Simulation summary

When the reaction Ti(CH3CH(CH3)O)2* + H* → Ti(CH3CH(CH3)O)* + CH3CH(CH3)OH* on N/Ti-terminated TiN(100) is calculated with rev-vdW-DF2, the Ti-O bond length in the transition state (breaking bond) is 3.52 Å, the length of the forming O-H bond in the transition state is 0.99 Å, the absolute value of the transition-state imaginary frequency, frozen slab is 84 cm^-1, the q$_{ads}$(TS), net Bader charge is 0.16 e and the ZPVE correction to the forward barrier height is 0.12 eV.